First-principles data

tetragonal Hf5RuRh4 (P4/mmm) by DFT-PBEsol → average volume per atom 16.8 Å3/atom
MoCuAl2 (Cmmm) by DFT-r2SCAN → lattice parameter a 5.684 angstrom, length of lattice vector b 7.208 angstrom, cell parameter along the c axis 2.789 angstrom
Nb2W2Se7Te (P1), As substituting for Se (site 3 of 7), 1 in 14 by rVV10 → energy of substitution 1.40 eV
CaIrO3-type MgGeO3, Ag_Mg defect, 1 out of 6 by DFT-r2SCAN → net μ_spin per cell 1 Bohr magnetons, maximum spin magnetic moment on a single atom 0.448 Bohr magnetons
orthorhombic Mg2InBi (Pmmn), Hg_In defect, 1 out of 8 by N12 (remark: doubtful: it includes the strain energy of another functional's geometry) → energy of substitution -0.29 eV
Fe4CoGa (P4/mmm), Zn substituting for Ga, 1 in 4 by DFT-PBEsol → DOS within ~0.4 eV of EF 0.947 states/eV per atom, electron spin polarization in an energy window around EF -25.84 %, maximum spin magnetic moment on a single atom 2.583 Bohr magnetons
Ga3Al3P4As2 (P-4m2), neutral Al vacancy (next to 4 P), 24-atom cell by DFT (LDA) → calculated largest Eg near the Fermi energy 1.067 eV, calculated HOMO-LUMO energy gap ΔEHL 0.000 eV
rhombohedral NaBi2TaO6 (R3), W_Ta defect, 1 out of 4 by DFT-HSE06 → calculated largest Eg near the Fermi energy 2.834 eV, calculated HOMO-LUMO energy gap ΔEHL 1.136 eV, net μ_spin per cell 1 Bohr magnetons, maximum spin magnetic moment on a single atom 0.728 Bohr magnetons
monoclinic BaCu4P2 (C2/m), Se_P defect, 1 out of 10 by DFT-PBEsol → energy of substitution -0.23 eV
cubic Ba2FeNbO6 (Fm-3m) by PBEsol+SOC (remark: not the ground state) → maximum spin magnetic moment on a single atom 3.968 Bohr magnetons, largest orbital moment magnitude on any atom 0.021 Bohr magnetons
orthorhombic In2S3 (Fddd), neutral V_In defect (site 1 of 2), S-rich case, periodic cell with 40 atoms by PET-OMat-S+D3(BJ) (machine-learned potential) → formation energy 3.42 eV
tetragonal Ti2ZrCoRh2 (I4mm) by DFT-HSE06 (remark: doubtful: it includes the strain energy of another functional's geometry) → ΔHf -0.78 eV/atom
monoclinic La3Ga2Ge4 (C2/m), (110) surface plane, 12.0 Å thick film by DFT-r2SCAN → mean nearest-neighbour distance 2.712 angstrom, film thickness t from the outermost nuclear positions 11.29 angstrom, shortest nearest-neighbor distance 2.494 angstrom
trigonal ZnTiF6 (P-31c), neutral V_Ti defect, 48-atom host supercell by AM05 → net μ_spin per cell 4 Bohr magnetons, maximum spin magnetic moment on a single atom 0.919 Bohr magnetons
tetragonal Ga4NPAs2 (I-42m), (100) surface plane, 5.3 Å thick film by HISS → calculated bandgap energy 1.06 eV
alpha-TcCl3, I_Cl defect (site 2 of 3), 1 out of 18 by r2SCAN+rVV10 → lattice parameter a 10.41 angstrom, average distance from the impurity site to the 2 nearest atoms 2.789 angstrom, per-atom volume change ΔV/V0 1.535 %